DFT results

We ran r2SCAN on the point defect Pb_{Tl} (6-fold site) in Br5Cs2Tl3 (C2/m) (site fraction 1/9) and found that its unit-cell parameter a is 17.57 angstrom, its cell parameter along the b axis is 4.595 angstrom, its unit-cell parameter c is 12.81 angstrom, its mean distance between the dopant and its 6 nearest neighbours is 3.082 angstrom and its change in average atomic volume is -2.365 %. We ran PBEsol on the point defect W_{Ta} in Co2Ta (Fd-3m) (site fraction 1/8) and found that its unit-cell parameter a is 6.631 angstrom, its mean distance between the dopant and its 16 nearest neighbours is 2.763 angstrom and its change in average atomic volume is -0.575 %. We ran PBEsol on Ag2Cl6PbSn (R3) and found that its unit-cell parameter a is 7.111 angstrom and its unit-cell parameter c is 18.28 angstrom. When BaN3W (P1) is calculated with r2SCAN, the unit-cell parameter a is 3.722 angstrom, the cell parameter along the b axis is 6.609 angstrom and the unit-cell parameter c is 6.880 angstrom.